dissociation of CH₂C* into CH₂* and C* on Mo/N-terminated β-Mo₂N(001) | harmonic transition-state theory on rev-vdW-DF2 (remark: this method missed its lab check on barriers) | base-10 logarithm of the forward reaction rate constant in s⁻¹ at 200 °C: 0.8 | base-10 logarithm of the forward reaction rate constant in s⁻¹ at 300 °C: 3.0 | base-10 logarithm of the forward reaction rate constant in s⁻¹ at 400 °C: 4.5 | log₁₀(k_−1/s⁻¹), reverse step, per site with θ = 1 for each reacting adsorbate, T = 300 °C: 0.0
nickel monosilicide (space group Pnma), MnP structure with b < a < c, sheared on the (100) plane in the [010] direction, remaining stresses relaxed to zero | DFT (r2SCAN) | d(Ni–Si) of the most stretched bond at shear strain γ = 11.4%: 2.579 Å